DFT results

According to LAK on r2SCAN geometries, an O atom (bonded to 3 Zn; 3.53 Å from the defect) at an O vacancy (charge +2; the missing O was bonded to 1 Ga and 3 Zn; nearest metals Zn at 2.3 Å, Zn at 2.8 Å, Zn at 3.3 Å, Zn at 3.3 Å and Zn at 3.6 Å) in amorphous gallium zinc oxide with an atomic Ga:Zn ratio of 1:2 (remark: such values missed their lab check; a learned potential made the glass; includes a lasting rearrangement of the glass) has a ¹⁷O QCC (C_Q) of 5.29 MHz.
At the r2SCAN level, a pair of W atoms, each substituting for Cu, in cubic copper (Cu) in Fm-3m (supercell of 108 sites, pair distance 3.64 Å, ideal sites 3.57 Å apart, 4 shared host neighbours) shows an excess relaxation volume of the pair over the two separated defects combined of 0.1 Å³, a largest shift in position of any host atom of 0.05 Å, a Bader charge on W of 0.58 e, a minimum W-Cu distance of 2.55 Å and a displacement of W from the ideal lattice site of 0.03 Å.
At the r2SCAN+rVV10 level, the etch step *SnCl2 + HCl(g) → *SnCl2-Cl + H (on 1 O) (HCl splitting its H-Cl bond; once the site has reacted with 2 HCl) on bare (110)-oriented rutile SnO<sub>2</sub> surface (lateral cell size: 1.29 nm²) (remark: sensitive to the slab's thickness) shows a ΔE<sub>ZPE</sub> of adsorption into the pre-reaction state of 0.04 eV.
At the r2SCAN level, an O atom (bonded to 2 In and 1 Ga; 3.92 Å from the defect) at interstitial H (charge +1; as a hydroxyl; nearest metals In at 2.5 Å, In at 2.7 Å, In at 2.9 Å, In at 3.2 Å and In at 3.3 Å) in amorphous indium gallium oxide with an atomic In:Ga ratio of 3:1 (remark: not checked against measurements; a learned potential made the glass; without the cell's charged background, about 0.2 eV higher per unit of positive charge; with the core hole its sign may differ) shows an initial-state O 1s core-level shift (CLS) from the mean O binding energy in the defect-free film of 0.01 eV and a change in the atom's initial-state O 1s binding energy on introducing the defect of 0.02 eV.